First-principles data

BiSbSeTe2 [R3m, No. 160], isolated sheet, 1 layer thick / PBE+D3(BJ) / hole conductivity effective mass (directional harmonic mean) 0.285 m_e
ordered ZrSn0.5Ge0.5O4 [Immm, No. 71] / DFT-PBE / hole conductivity effective mass (directional harmonic mean) 1.663 m_e
ordered K0.5Na0.25Li0.25TaO3 [Amm2, No. 38] / DFT-PBE (remark: doubtful) / hole conductivity effective mass (directional harmonic mean) 1.589 m_e
SnSb2Te4 [R-3m, No. 166], isolated sheet, 1 layer thick / TPSS / hole conductivity effective mass (directional harmonic mean) 0.160 m_e
ScSbSe2Te [R3m, No. 160] / rev-vdW-DF2 / hole conductivity effective mass (directional harmonic mean) 0.207 m_e / Hill shear modulus 25.00 GPa / Young's modulus E in the Hill approximation 61.98 GPa / single-crystal elastic constant C11 86.53 GPa / single-crystal elastic constant C12 24.05 GPa
CrSiTe3 [R-3, No. 148], isolated sheet, 1 layer thick / rev-vdW-DF2 / hole conductivity effective mass (directional harmonic mean) 0.268 m_e / maximum local spin moment 3.024 μB
indium aluminum arsenide (In2AlAs3) [Pm, No. 6] / DFT-r2SCAN / hole conductivity effective mass (directional harmonic mean) 0.126 m_e
BiSb5Te9 [Cm], sheet, 2 layers / PBE+D3(BJ) / hole conductivity effective mass (directional harmonic mean) 0.267 m_e